Simulation summary

crystal & symmetry & theory & result \\
\hline
MnPd$_{14}$Sn & P4/mmm, no. 123 & r2SCAN & sizes of spin moments (with spin-orbit coupling, Mn) 4.24 μB; net spin moment (with spin-orbit coupling) 6.18 μB per formula unit \\
MnSb$_{4}$Se$_{7}$ & Cm, no. 8 & r²SCAN+rVV10 & sizes of spin moments (with spin-orbit coupling, Mn) 4.32 μB \\
Co$_{7}$Ir$_{3}$ & C2/m, no. 12 & r2SCAN & sizes of spin moments (with spin-orbit coupling, Co) 2.10 μB; sizes of spin moments (with spin-orbit coupling, Ir) 0.75 μB; net spin moment (with spin-orbit coupling) 16.30 μB per formula unit \\
CaPdIrO$_{6}$ & P$\bar{3}$1c, no. 163 & r2SCAN & sizes of spin moments (with spin-orbit coupling, Ir) 0.98 μB; sizes of spin moments (with spin-orbit coupling, O) 0.19 μB \\
orthorhombic chromium(II) iodide & - & r²SCAN+U+rVV10 & sizes of spin moments (with spin-orbit coupling, Cr) 3.74 μB \\
Cs2InAmI6 & Fm-3m & r²SCAN+rVV10 & sizes of spin moments (with spin-orbit coupling, Am) 6.13 μB \\
Rb$_{2}$PuS$_{3}$ & C2/m, no. 12 & r²SCAN+rVV10 & sizes of spin moments (with spin-orbit coupling, Pu) 3.87 μB; net spin moment (with spin-orbit coupling) 3.86 μB per formula unit \\
CsBe$_{2}$PuF$_{8}$ & R32, no. 155 & r2SCAN & sizes of spin moments (with spin-orbit coupling, Pu) 4.26 μB; net spin moment (with spin-orbit coupling) 4.88 μB per formula unit \\
V$_{2}$Fe$_{3}$Pt$_{4}$ & C2/m, no. 12 & r2SCAN & sizes of spin moments (with spin-orbit coupling, V) 1.66 μB; sizes of spin moments (with spin-orbit coupling, Pt) 0.18 μB; net spin moment (with spin-orbit coupling) 6.03 μB per formula unit \\
Rb$_{2}$AgPu$_{3}$O$_{12}$ & R$\bar{3}$m, no. 166 & r²SCAN+U & sizes of spin moments (with spin-orbit coupling, Pu) 1.01 μB; net spin moment (with spin-orbit coupling) 0.97 μB per formula unit \\
K$_{2}$MgOs$_{3}$O$_{12}$ & R$\bar{3}$m, no. 166 & r2SCAN & sizes of spin moments (with spin-orbit coupling, Os) 0.09 μB; net spin moment (with spin-orbit coupling) 0.06 μB per formula unit \\
Na5CmO4 & Immm & r2SCAN & sizes of spin moments (with spin-orbit coupling, Cm) 6.22 μB \\